Computed values

compound  system  method  remark  result
gallium zinc oxide (amorphous, 5 Ga per 1 Zn)  Ga atom (with a share of the trapped electrons; neighbours O at 1.87, 1.98 and 2.02 Å; nearest metal Ga at 2.55 Å; 1.49 Å from the defect) at an O vacancy (charge 0; the missing O was bonded to 3 Ga; nearest metals Ga at 1.5 Å, Ga at 1.7 Å, Ga at 2.9 Å, Ga at 3.0 Å and Zn at 3.5 Å)  r2SCAN ΔSCF  not checked against measurements; a learned potential made the glass  Ga 2p chemical shift in binding energy, referenced to the average of all Ga sites in the defect-free film -0.25 eV
gallium zinc oxide (amorphous, 1 Ga per 1 Zn)  Ga atom (with a share of the trapped electrons; neighbours O at 1.88, 1.91 and 2.00 Å; nearest metal Zn at 2.38 Å; 1.34 Å from the defect) at an O vacancy with one H 4.0 Å away (charge -1; as H on metal; the missing O was bonded to 2 Ga and 2 Zn; the metals nearest to the vacant site are Ga at 1.3 Å, Zn at 1.8 Å, Zn at 2.1 Å, Zn at 3.2 Å and Zn at 3.4 Å)  r2SCAN ΔSCF  not checked against measurements; a learned potential made the glass; metals trap two of the electrons; without the cell's charged background, about 0.2 eV higher per unit of positive charge  Ga 2p chemical shift in binding energy, referenced to the average of all Ga sites in the defect-free film -0.95 eV
amorphous oxide with a metal composition of In:Ga:Zn = 1:4:1  Ga atom (neighbours O at 1.83, 1.88 and 1.96 Å; H at 1.54 Å; nearest metal Ga at 2.81 Å; 1.54 Å from the defect) at interstitial H (charge -1; as H on metal; nearest metals Ga at 1.5 Å, Ga at 2.6 Å, Ga at 2.6 Å, In at 2.9 Å and Zn at 3.2 Å)  LAK ΔSCF on r2SCAN geometries  not checked against measurements; a learned potential made the glass; usually not the lowest form at this charge; includes a lasting rearrangement of the glass; without the cell's charged background, about 0.2 eV higher per unit of positive charge  Ga 2p chemical shift in binding energy, referenced to the average of all Ga sites in the defect-free film -0.08 eV
amorphous Ga2O3  Ga atom (neighbours O at 1.91, 1.91, 1.92 and 1.99 Å; H at 1.64 Å; nearest metal Ga at 2.75 Å; 1.64 Å from the defect) at an O vacancy with one H 2.6 Å away (charge -1; as H on metal; the missing O was bonded to 4 Ga; the metals nearest to the vacant site are Ga at 1.5 Å, Ga at 1.8 Å, Ga at 2.3 Å, Ga at 2.3 Å and Ga at 3.3 Å)  r2SCAN ΔSCF  not checked against measurements; a learned potential made the glass; metals trap two of the electrons; without the cell's charged background, about 0.2 eV higher per unit of positive charge  Ga 2p chemical shift in binding energy, referenced to the average of all Ga sites in the defect-free film -0.27 eV
indium gallium oxide (amorphous, 1 In per 5 Ga)  Ga atom (neighbours O at 1.81, 1.82, 1.89 and 1.95 Å; nearest metal In at 3.16 Å; 2.56 Å from the defect) at interstitial H (charge +1; as a hydroxyl; nearest metals Ga at 2.4 Å, Ga at 2.5 Å, Ga at 2.6 Å, In at 2.8 Å and Ga at 2.8 Å)  HSE06 ΔSCF on r2SCAN geometries  not checked against measurements; a learned potential made the glass; without the cell's charged background, about 0.2 eV higher per unit of positive charge  Ga 2p chemical shift in binding energy, referenced to the average of all Ga sites in the defect-free film 0.39 eV
amorphous In-Ga oxide (In:Ga = 2:1)  Ga atom (with a share of the trapped electrons; neighbours O at 1.85, 1.88 and 1.90 Å; nearest metal In at 2.62 Å; 2.1 Å from the defect) at an O vacancy holding one H (charge -1; as H on metal; the missing O was bonded to 1 In and 2 Ga; nearest metals In at 1.5 Å, Ga at 2.1 Å, Ga at 2.1 Å, In at 3.2 Å and Ga at 3.4 Å)  r2SCAN ΔSCF  not checked against measurements; a learned potential made the glass; the structure isn't a minimum in HSE06; it may ionize in a larger cell; metals trap two of the electrons, and in HSE06 such forms are almost never as stable as charge +1; without the cell's charged background, about 0.2 eV higher per unit of positive charge  Ga 2p chemical shift in binding energy, referenced to the average of all Ga sites in the defect-free film -0.64 eV
amorphous oxide with a metal composition of In:Ga:Zn = 3:2:1  Ga atom (neighbours O at 1.79, 1.80, 1.83 and 1.95 Å; nearest metal In at 3.02 Å; 2.36 Å from the defect) at interstitial H (charge +1; as a hydroxyl; nearest metals Ga at 2.4 Å, In at 2.5 Å, In at 2.8 Å, In at 2.9 Å and In at 3.0 Å)  LAK ΔSCF on r2SCAN geometries  not checked against measurements; a learned potential made the glass; without the cell's charged background, about 0.2 eV higher per unit of positive charge  Ga 2p chemical shift in binding energy, referenced to the average of all Ga sites in the defect-free film 0.24 eV
amorphous InGaZnO4  Ga atom (with a share of the trapped electrons; neighbours O at 1.85, 1.93 and 1.94 Å; nearest metal Zn at 2.40 Å; 1.7 Å from the defect) at an O vacancy holding one H (charge -1; as H on metal; the missing O was bonded to 1 In, 1 Ga and 1 Zn; nearest metals Ga at 1.7 Å, Zn at 1.7 Å, In at 2.4 Å, Ga at 2.6 Å and In at 2.9 Å)  HSE06 ΔSCF on r2SCAN geometries  not checked against measurements; a learned potential made the glass; it may ionize in a larger cell; metals trap two of the electrons, and in HSE06 such forms are almost never as stable as charge +1; without the cell's charged background, about 0.2 eV higher per unit of positive charge  Ga 2p chemical shift in binding energy, referenced to the average of all Ga sites in the defect-free film -1.24 eV
amorphous Al2O3 on amorphous In3GaZn2O8  Ga atom (bonded to 4 O at 1.81 to 1.91 Å; 3.0 Å from the defect's centre; 2.1 Å into the amorphous In3GaZn2O8 from the interface) at an O vacancy (charge +2; 0.6 Å into the amorphous In3GaZn2O8 from the interface) in a stack  r2SCAN ΔSCF on HSE06 geometries  atoms' shifts narrowly missed their lab check; one small model of the interface; includes a wider rearrangement of the stack; atoms move off their sites  core-level shift (CLS) of Ga 2p from its mean binding energy inside the pristine (defect-free) amorphous In3GaZn2O8 0.47 eV
coherently strained Al0.25Ga0.75N on GaN(0001)  Ga atom (bonded to 4 N at 1.91 to 1.95 Å; 3.8 Å from the defect's centre; 1.0 Å into the GaN from the interface at the Ga face (0001) of GaN) at interstitial H (charge -1; 2.3 Å into the Al0.25Ga0.75N from the interface at the Ga face (0001) of GaN) in a stack  PBEsol ΔSCF on HSE06 geometries  atoms' shifts narrowly missed their lab check; one small model of the interface; the alloy is an ordered stand-in  EB(Ga 2p) − ⟨EB⟩(Ga 2p inside defect-free GaN) -0.38 eV; initial-state term of the Ga 2p XPS chemical shift, measured from the mean peak position within the GaN layer of the defect-free model -0.37 eV; final-state contribution to the Ga 2p binding-energy shift relative to the mean line inside defect-free GaN -0.01 eV
indium gallium oxide (amorphous, 1 In per 1 Ga)  Ga atom (with a share of the trapped electrons; neighbours O at 1.87, 1.97 and 2.04 Å; nearest metal Ga at 2.54 Å; 3.99 Å from the defect) at an O vacancy holding one H (charge -1; as H on metal; the missing O was bonded to 2 In and 2 Ga; nearest metals Ga at 1.9 Å, In at 2.1 Å, In at 2.2 Å, Ga at 2.3 Å and Ga at 3.6 Å)  HSE06 ΔSCF on r2SCAN geometries  not checked against measurements; a learned potential made the glass; metals trap two of the electrons, and in HSE06 such forms are almost never as stable as charge +1; without the cell's charged background, about 0.2 eV higher per unit of positive charge  Ga 2p chemical shift in binding energy, referenced to the average of all Ga sites in the defect-free film -0.57 eV